GeBiTe3 [P-1], P substituting for Ge, 1 in 6 by LDA (remark: doubtful: it includes the strain energy of another functional's geometry) => substitutional energy 0.59 eV
CN₃V₂W₂ [Fmm2], O atom occupying a N lattice site (next to 4 V and 2 W), 1 of 9 replaced by r2SCAN => substitutional energy -0.58 eV
Mo2Cr3Fe [R-3m], Pb substituting for Mo, 1 in 8 by MACE-MPA-0 (machine-learned potential) => substitutional energy 1.45 eV
In₃Pt₂ [P3̄m1], Ni atom occupying an In lattice site (11-fold site), 1 of 18 replaced by PBEsol (remark: doubtful) => substitutional energy 1.40 eV
RhSi₂Ti₂ [P4/mbm], As atom occupying a Si lattice site, 1 of 12 replaced by PBEsol => substitutional energy 0.37 eV
In₂Mg₆Pt [P31m], Cd atom occupying an In lattice site, 1 of 12 replaced by mBEEF (remark: doubtful: it includes the strain energy of another functional's geometry) => substitutional energy 0.12 eV
Al₆Ga₂N₇P [P3m1], Hg atom occupying an Al lattice site (site 6 of 6), 1 of 18 replaced by r2SCAN (remark: doubtful) => substitutional energy 4.34 eV
FeIr₃ [P4/mmm], Mg atom occupying an Ir lattice site (site 1 of 2), 1 of 24 replaced by PBEsol => substitutional energy -0.08 eV